Computed values

Crystal & Case & Theory & Remark & Average defect scattering rate of 2 THz phonons from the force-constant difference alone [ns⁻¹] & Average defect scattering rate of 3 THz phonons from the force-constant difference alone [ns⁻¹] & Average defect scattering rate of 4 THz phonons from the force-constant difference alone [ns⁻¹] & Average defect scattering rate of 6 THz phonons from the force-constant difference alone [ns⁻¹] & Average defect scattering rate of 8 THz phonons from the force-constant difference alone [ns⁻¹] & Average defect scattering rate of 12 THz phonons from the force-constant difference alone [ns⁻¹] \\
\hline
3C-SiC & $\mathrm{O_{C}}$ center, net charge +2 per defect, number density 1 x 10^20/cm^3, scattering by free charge carriers excluded & PBEsol (partly with r2SCAN force constants) + T-matrix and Boltzmann transport & the same calculation in r2SCAN missed its lab check on dopants that give free carriers; the defect's scattering is probably a little low & 0.13 & 0.85 & 4.2 & 140 & 72 & 110 \\